{"compound": "Sn6SiGeO16", "space_group": "Immm", "method": "mBJ", "hole mass (harmonic mean over directions) [m_e]": 2.022}
{"compound": "CuO (copper monoxide)", "space_group": "P42/mmc", "system": "(101) slab, slab thickness = 10.1 Å", "method": "PBE+D3(BJ)", "density of states within about 0.2 eV of the Fermi level [states/eV per atom]": 0.604}
{"compound": "(11-20)-oriented TiNiSi4 surface", "space_group": "R-3m", "system": "slab thickness = 3.7 Å", "method": "DFT (PBE)", "mean distance to the nearest neighbour [Å]": 2.321, "distance between the film's outermost nuclei [Å]": 2.149, "shortest distance between two atoms [Å]": 2.257}
{"compound": "Hf3Ge2", "space_group": "P4/mbm", "system": "Sn replacing Ge, 1 out of 12", "method": "LAK", "remark": "doubtful: it includes the strain energy of another functional's geometry", "substitution energy [eV]": 1.44}
{"compound": "ScNbP2Br2", "space_group": "Pm", "method": "PBE+D3(BJ)", "lattice constant a [Å]": 5.745, "lattice constant b [Å]": 3.605, "lattice constant c [Å]": 6.581, "density [g/cm³]": 4.383, "mean distance to the nearest neighbour [Å]": 2.512, "β of the conventional cell [°]": 91.56}
{"compound": "ordered AlTe0.5Se0.5", "space_group": "R3m", "system": "neutral Al self-interstitial, vs. pure elements, 28 atoms/cell", "method": "PBE+D3(BJ)", "defect formation energy [eV]": 1.84}
{"compound": "Cu3Zr2Zn", "space_group": "P-3m1", "method": "DFT (PBEsol)", "density [g/cm³]": 7.866, "mean distance to the nearest neighbour [Å]": 2.646, "lattice constant a [Å]": 4.417, "lattice constant c [Å]": 5.478, "mean distance from Zr to its 8 nearest neighbours [Å]": 2.707, "mean distance from Zn to its 8 nearest neighbours [Å]": 2.767}
{"compound": "Sn3Se5S", "space_group": "R3", "method": "PBE+D3(BJ)", "hole mass (harmonic mean over directions) [m_e]": 0.573}
{"compound": "KNbO3 (potassium metaniobate)", "space_group": "Amm2", "system": "W replacing Nb, 25% W doping, -1% biaxial strain in the (100) plane", "method": "DFT (PBEsol)", "theoretical widest gap near the Fermi level [eV]": 1.457, "theoretical gap between filled and empty levels [eV]": 0.000}
{"compound": "Li2TaNbO6", "space_group": "R3", "method": "MACE-MPA-0+D3(BJ) (machine-learned potential)", "energy of formation [eV per atom]": -2.81}
{"compound": "(100)-oriented Ga3Al2PSb4 surface", "space_group": "Imm2", "system": "slab thickness = 6.4 Å", "method": "DFT (PBE)", "theoretical band gap [eV]": 0.00}
{"compound": "Mo4BCP2", "space_group": "P-3m1", "system": "S replacing P, 1 out of 8", "method": "DFT (PBE)", "lattice constant a [Å]": 3.215, "lattice constant c [Å]": 11.50, "mean distance from the doped site to its 6 nearest neighbours [Å]": 2.636, "change in volume per atom [%]": 0.358}
{"compound": "SnGe2SiO8", "space_group": "P2", "system": "neutral O vacancy defect (next to 2 Ge and 1 Sn), calculated in a cell of 24 atoms", "method": "DFT (PBEsol)", "theoretical widest gap near the Fermi level [eV]": 1.247, "theoretical gap between filled and empty levels [eV]": 1.247}
{"compound": "Li5VP2O9", "space_group": "I4/mcm", "method": "AM05", "largest spin moment on one atom [μB]": 1.776}
{"compound": "Sn2PbSeTe2", "space_group": "P3m1", "system": "neutral Pb-on-Sn antisite (next to 6 Te), 24-atom cell, from the pure elements", "method": "LAK", "remark": "doubtful: it includes the strain energy of another functional's geometry", "defect formation energy [eV]": -0.48}
{"compound": "LaRhIn5", "space_group": "P4/mmm", "system": "Cd replacing In (12-fold site), 1 out of 20", "method": "DFT (r2SCAN)", "density of states within about 0.4 eV of the Fermi level [states/eV per atom]": 0.332}